DFT results

HfRh2IrB (hafnium rhodium iridium boride) (space group P4/mmm); r²SCAN; mean Bader charge (Hf): 1.94 e; mean Bader charge (Rh): -0.54 e; mean Bader charge (Ir): -0.92 e; mean Bader charge (B): 0.06 e
La3Y4Te8 (lanthanum yttrium telluride) (space group C2/m); r²SCAN+rVV10; states at the Fermi level: 0.50 per eV per atom
Fr2AgInBr6 (francium silver indium bromide) (space group Fm-3m); r²SCAN+rVV10; distance to the next valence band: 0.00 eV
CsRh2As2 (cesium rhodium arsenide) (space group I4/mmm); r²SCAN; absorption of a small sphere in water (400 to 700 nm): 13 μm²/μm³; absorption of a small sphere in water (700 to 1350 nm): 8.3 μm²/μm³
Sc3Mg2Rh intermetallic (space group Cmmm); r²SCAN; interband ε2 (0.5 eV): 78; interband ε2 (0.75 eV): 45; interband ε2 (1 eV): 31; interband ε2 (1.25 eV): 27; interband ε2 (1.5 eV): 23; interband ε2 (2 eV): 15
Ti6Ga2N (titanium gallium nitride) (space group I4/mmm); r²SCAN; plasma frequency: 1.78 eV; rms Fermi velocity: 1.74 ×10⁵ m/s; resistivity times mean free path: 29.2 ×10⁻¹⁶ Ω m²; lowest plasma frequency: 1.41 eV; highest plasma frequency: 1.94 eV; resistivity times mean free path along best axis: 25.4 ×10⁻¹⁶ Ω m²
AgAuSe4 (space group P21/m); r²SCAN+rVV10; mean Bader basin volume (Ag): 20.3 Å³; mean Bader basin volume (Au): 22.0 Å³; mean Bader basin volume (Se): 24.4 Å³
BiSc4Te3 (space group I4/mmm); r²SCAN+rVV10; unscreened plasma energy of free electrons: 4.17 eV; least unscreened plasma energy over polarisations: 3.40 eV; lowest plasmon: 16.75 eV; sunlight absorbed by an opaque piece: 57 %; daylight through a 10 nm film: 52 %; width of hyperbolic range: 0.00 eV